CNH* on C-precovered Rh(111), 4.0 C nm⁻² (1.01 nm² surface supercell) was studied in rev-vdW-DF2, where its net Bader charge of the adsorbate equals -0.19 e, its adsorption-induced work function change equals -0.31 eV and its largest harmonic frequency of the adsorbed species equals 3454 cm^-1.

Within HSE06, an O vacancy (charge +1; the missing O was bonded to 4 Zn; nearest metals Zn at 2.0 Å, Zn at 2.0 Å, Zn at 2.1 Å, Zn at 2.2 Å and Zn at 2.8 Å) in amorphous Ga-Zn oxide (Ga:Zn = 1:5) (remark: not checked against measurements; a learned potential made the glass; it may ionize in a larger cell) is found to have an E(q) − [E(q+1) + E(q−1)]/2 (positive means charge state q is never stable) of 0.32 eV.

Within LDA, Co at the Σ5 (310)[001] symmetric tilt grain boundary in fcc Cu (substituting for Cu, 2.47 solute atoms per nm²) is found to have a local magnetic moment on the Co solute of 1.51 μ_B.

Within r2SCAN-D4/SMD//B3LYP-D4, Si–O bond cleavage in Si(OSiH₃)₂(OH)-OSiH₃ (a cluster model of SiO₂) by HCl in aqueous solution (3 extra explicit H2O, [preassociated etchant] = 1 M, direct route, no adduct) (remark: this method missed its lab check) is found to have a Gibbs free energy of the reactant complex relative to the separated reactants at 25 °C of 19.8 kJ mol⁻¹, a ΔG(TS) vs. isolated reactants at 25 °C (Si–Cl formation, Si–O scission, 2 H transfers) of 96.5 kJ mol⁻¹ and a ΔG(separated reactants → product complex) at 25 °C of 65.9 kJ mol⁻¹.

Within RPBE on r2SCAN geometries, one impact of a neutral 50 eV Ar atom on clean (1̄11) surface of monoclinic HfO₂ (incident along the normal, on a line that passes 0.83 Å from O 1.0 Å below the top and 1.46 Å from Hf 1.5 Å below the top, slab at 0 K, at the moment of the greatest force on the projectile) (remark: not checked against measurements; one trajectory, not a mean) is found to have a potential energy change ΔE_pot from the resting slab and far-off projectile of 23.42 eV.

The Hᵢ defect in AlAs (in the q = -1 charge state) was studied in HSE06, where its hydrogen–arsenic separation for the 2nd through 5th closest neighboring arsenic atoms equals 2.91 Å, its bond-stretching force constant between hydrogen and each of its 2nd to 5th closest arsenic atoms equals 1.1 eV/Å², its distance between H and its 6th closest As neighbour equals 3.10 Å and its bond-stretching force constant k between H and its 6th closest As atom equals 0.4 eV/Å².

O at an interstitial site in amorphous Ga-Zn oxide (Ga:Zn = 2:1 at. ratio) (at the position where it settles into a peroxide moiety at charge 0, one O bridging Ga atoms at 2.06 and 2.22 Å, the other bridging Ga atoms at 1.95 and 2.08 Å) was studied in HSE06 (remark: a learned potential made the glass; not checked against measurements, and a related check on crystals missed; a single hole may be bound too weakly; one site in one model), where its charge-state transition level (-1/0) under the CBM equals 1.24 eV, its charge-state transition level (-2/-1) under the CBM equals 1.57 eV, its acceptor ionization energy (-1/0) equals 1.65 eV and its charge-state transition level (-2/-1) referenced to the VBM equals 1.32 eV.

Within r2SCAN with spin–orbit coupling + Boltzmann transport with a constant mean free path, Sc₂Ir₅SiB₂ [P4/mbm] (structure optimized with r2SCAN) (remark: the same calculation in r2SCAN missed its lab check; so anisotropic that a polycrystal's value can lie far from the mean) is found to have an ordinary R_H (B ∥ a, B → 0, 295 K) of -3.97 ×10⁻¹⁰ m³/C, an ordinary Hall resistivity per unit field ρ_H/B at 295 K for weak B along c (negative for electron-like conduction) of -17.4 ×10⁻¹⁰ m³/C and a direction-averaged ordinary low-field Hall coefficient R_H at 295 K (negative for electrons) of -8.44 ×10⁻¹⁰ m³/C.

Within r2SCAN+rVV10 with spin–orbit coupling, monolayer puckered SnS (free-standing) containing In_Sn (remark: one charge is never the lowest in HSE06 (negative U); such values missed their lab check) is found to have a charge-state transition level (0/+1) referenced to the VBM of 0.73 eV, a donor ionization energy (0/+1) of 1.06 eV, an ε(+1/0) vs. vacuum of -4.23 eV, an acceptor ionization energy (-1/0) of 0.82 eV, a charge-state transition level (-1/0) under the CBM of 0.97 eV and an ε(0/-1) vs. vacuum of -4.14 eV.

Within r2SCAN + T-matrix and Boltzmann transport, the N_O defect in wurtzite BeO [P6₃mc] (q = -1, defect density 1×10²⁰ cm⁻³, without phonon-carrier scattering, orientational average) (remark: this method missed its lab check on dopants that give free carriers; the defect's scattering is probably a little low; the change in the bonds probably reaches beyond the atoms calculated) is found to have a lattice thermal conductivity at 300 K with defect scattering from force-constant changes only of 295 W m⁻¹ K⁻¹.

An O atom (bonded to 1 In, 1 Ga and 1 Zn at 1.80 to 2.10 Å) in InGaZnO₄ (amorphous, quench rate = 270 K/ps) (pristine structure from quench run 2) was studied in LAK on r2SCAN geometries (remark: such values missed their lab check; a learned potential made the glass; the sign means little, as η is near 1), where its ¹⁷O QCC (C_Q) equals 4.11 MHz.

Interstitial N in 3C-SiC [F-43m] (3C polytype, charge +2, spin 1/2, about C2v symmetry) was studied in PBEsol on HSE06 geometries, where its spin population summed over all C atoms equals 0.39 electrons, its spin population summed over all N atoms equals 0.41 electrons and its spin population summed over all Si atoms equals 0.20 electrons.

Within RPBE//r2SCAN+rVV10, the reaction O(g) → O(surface) on O-covered W(110) at a coverage of 3.5 O atoms/nm², starting from the clean surface (surface unit cell of 0.85 nm²) (remark: r2SCAN+rVV10 missed its lab check) is found to have an average ΔE of reaction over the coverage range from zero to the present coverage of -6.78 eV.

Sb in place of one Ir atom 0.8 Å below the Si-terminated IrSi(011) surface (axes b < a < c, Sb relaxes off the site) was studied in RPBE on rescaled rev-vdW-DF2 geometries (remark: the same calculation in rev-vdW-DF2 missed its lab check on pure metals; metastable, as the impurity lies lower away from the site; reference state: a whole plane shifted sideways, so it may depend on the slab's size; reference state: metastable, as a structure with a displaced host atom lies lower), where its segregation energy relative to the equivalent site 3.5 Å below the surface (negative if this site is favored) equals -2.01 eV.

the reaction Ru(EtCp)* → Ru* + (EtCp)* on Al-terminated RuAl(100) was studied in rev-vdW-DF2 (remark: this method puts whole depositions too far uphill), where its reaction energy for separately adsorbed reactants and products equals 1.53 eV.

Within LDA, La/W co-substituted Hf₀.₅Zr₀.₅O₂ (monoclinic, P21/c) with cation fractions of 12.5% and 6.25%, respectively (no applied stress, one SQS realization with cell contents Hf₁₃Zr₁₃La₄W₂O₆₄) (remark: not checked against measurements; the monoclinic phase is strongly distorted) is found to have a calculated E_g (counting any defect levels) of 2.66 eV.

An N atom (bonded to H and 2 C, and to Si of the surface; donating an H bond to N) of intact adsorbed HNMe2 on pristine (0001) facet of β-phase Si₃N₄ (coverage = 0.67/nm2) was studied in r2SCAN ΔSCF on r2SCAN+rVV10 geometries (remark: its lab check passed, but had no case like this; the surface is metastable, as it has a lower form), where its nitrogen 1s ionisation energy referred to the adsorbate-free surface's vacuum level after calibration against a single measured line equals 406.26 eV, its N 1s binding energy shift relative to the substrate peak equals 3.62 eV, its initial-state component of the N 1s binding energy shift with respect to the substrate line equals 2.96 eV and its relaxation contribution to the N 1s chemical shift with respect to the substrate peak equals 0.66 eV.

the gas-phase reaction Ru(EtCp)2 + H2 → Ru(EtCp)H + EtCpH was studied in ωB97M-V//PBE0-D3(BJ) (remark: not checked against measurements), where its 298 K reaction enthalpy equals 356.0 kJ mol⁻¹, its reaction Gibbs free energy at 298 K and 1 bar equals 325 kJ mol⁻¹, its reaction Gibbs free energy at 500 K and 1 bar equals 304 kJ mol⁻¹ and its reaction Gibbs free energy at 700 K and 1 bar equals 284 kJ mol⁻¹.

Within rev-vdW-DF2, the loss of one H atom from adsorbed BHOH to the Mo(111) surface, leaving BOH* and H* is found to have a d(B–H) at the transition state for the bond being cleaved of 1.73 Å, an imaginary frequency of the transition state (magnitude, rigid slab) of 422 cm^-1, a net QTAIM charge on the adsorbate in the transition state of -0.89 e and a change in forward activation energy on including zero-point energy of -0.08 eV.

Within HSE06+rVV10 on r2SCAN+rVV10 geometries, one Li adatom on 2% biaxially tensile-strained free-standing monolayer 1H-MoS₂ with two S vacancies, one on each face, as near as they can be (remark: not checked against measurements; the path crosses beside the opening) is found to have a through-sheet diffusion barrier from where the atom lands of 4.03 eV.

A Si atom (bonded to 4 O at 1.57 to 1.83 Å; 3.2 Å from the defect's centre; 1.8 Å into the amorphous SiO2 from the interface) at an O vacancy (charge +2; 0.5 Å into the monoclinic HfO2 from the interface) in a stack of (001)-oriented monoclinic HfO₂ on amorphous SiO₂ was studied in HSE06 ΔSCF (remark: atoms' shifts narrowly missed their lab check; one small model of the interface; atoms move off their sites; the frozen core made Si's shifts 12% too large in test molecules), where its Si 2p binding energy shift with respect to the same atom without the defect equals 1.18 eV.

An In atom (bonded to 6 O; 3.81 Å from the defect) at an O vacancy holding one H (charge -1; as H on metal; the missing O was bonded to 3 In and 1 Zn; nearest metals In at 1.7 Å, In at 2.3 Å, In at 2.5 Å, In at 2.5 Å and Zn at 3.5 Å) in amorphous In-Zn oxide (In:Zn = 1:1) was studied in LAK on r2SCAN geometries (remark: such values missed their lab check, which had only other elements; a learned potential made the glass; it may ionize in a larger cell; metals trap two of the electrons, and in HSE06 such forms are almost never as stable as charge +1), where its nuclear quadrupole interaction constant C_Q(¹¹⁵In) equals 228 MHz.

the gas-phase dissociation AlMe(NCO) → AlMe + NCO was studied in r2SCAN-D4//ωB97X-D3(BJ) (remark: not checked against measurements), where its energy required to break the bond at T = 0 K equals 4.00 eV.

Within r2SCAN with HSE06 band edges, the Ce_Zr defect in HfZrO₄ [P2₁] (ordered phase of the alloy) (remark: less sure for a partly filled d or f shell; the host's gap may be too narrow; not checked against measurements) is found to have an acceptor ionization energy (-1/0) of 3.67 eV and a charge-state transition level (-1/0) under the CBM of 2.04 eV.

The reaction O-H* + Ti(NMe2)4 → O-Ti(NMe2)3* + HNMe2 (Ti(NMe2)4 = tetrakis(dimethylamido)titanium) at a full inhibitor layer of acetic acid (bound by AcOH + OH* → C2H3O2* + H2O; 3.4 per nm²) on amorphous SiO2 with 4.1 OH per nm² (1.45 nm² cell, gas at 10 Pa) was studied in transition-state theory on rev-vdW-DF2//r2SCAN+rVV10 (remark: not checked against measurements; from a constrained structure, not a true saddle; one patch of a glass that a learned potential made; the slab has a lower form; with estimated vibrations), where its log10 of net reaction events per site per second at 150 °C, disregarding competing reactions equals -11.1, its log10 of net reaction events per site per second at 250 °C, disregarding competing reactions equals -10.0 and its log10 of net reaction events per site per second at 350 °C, disregarding competing reactions equals -9.2.

Within B2GP-PLYP-D3(BJ)//ωB97X-D3(BJ), the gas-phase dissociative electron attachment e⁻ + SeEtCl → SeEt + Cl⁻ (remark: not checked against measurements) is found to have a 0 K thermochemical threshold energy of -0.90 eV.

B2 ScRu [Pm3̄m] was studied in PBEsol + Boltzmann transport with electron-phonon scattering (remark: the same calculation in r2SCAN missed its lab check on Hall coefficients for a constant mean free path), where its ordinary low-field Hall coefficient R_H at 295 K (negative for electrons) equals 0.860 ×10⁻¹⁰ m³/C and its phonon-limited Hall mobility μ_H at 295 K equals 11 cm² V⁻¹ s⁻¹.

electron-impact cracking of RhCl(PF₃)₂ gas to Rh(PF₃)₂⁺ + Cl + 2e⁻ was studied in ωB97M-V//ωB97X-D3(BJ) (remark: not checked against measurements), where its 0 K thermochemical threshold energy equals 11.14 eV.

the reaction chain-C6* → CCCCC* + C* on Al/Ir-terminated IrAl(110) (chain-C6: a chain of bare carbon atoms) was studied in harmonic transition-state theory on rev-vdW-DF2 (remark: this method missed its lab check on barriers), where its log10(k_f/s⁻¹) at 200 °C equals -7.8, its log10(k_f/s⁻¹) at 300 °C equals -4.2, its log10(k_f/s⁻¹) at 400 °C equals -1.7 and its log10(k_rev/s⁻¹) at 300 °C, per site at unit coverages equals 1.8.

Within transition-state theory on optB88-vdW//r2SCAN+rVV10, the reaction butanal → C4H7O* + H* (as an enolate) on amorphous Al₂O₃ with 7.2×10¹⁴ OH/cm² (surface cell area 1.11 nm², p = 10 Pa) (remark: r2SCAN+rVV10 missed its lab check on sticking probabilities; includes a surface proton's move; one patch of a glass that a learned potential made; the slab has a lower form; with estimated vibrations) is found to have a log10 of the rate constant from the adsorbed state in s⁻¹ at 250 °C of 3.0.

Within HSE06-D3(BJ) on r2SCAN+rVV10 geometries, a bilayer heterostructure of H-WSTe atop MoSe₂ (stacking sequence AbA CaC, S-W-Te with S at the interface) (sites labeled bottom to top, uppercase for anions and lowercase for cations, strained to the same lattice parameter) (remark: not checked against measurements; sensitive to the layer spacing, which this method didn't relax) is found to have an energy relative to AbA BcB stacking of 10.37 meV per unit cell.

Within r2SCAN+rVV10, the band of the bend of SiH bonded to three Si (4 modes per cell) at the reacting site after the step Si-H* + Hf(NEtMe)4 → Si-Hf(NEtMe)3* + HNEtMe on H–Si(100)(2×1) with one Si–H bond per dimer atom (1.2 nm² supercell) (remark: the product may have lower forms) is found to have an intensity-weighted mean harmonic frequency of 621 cm^-1 and a ν̃_harm with H replaced by ²H of 459 cm^-1.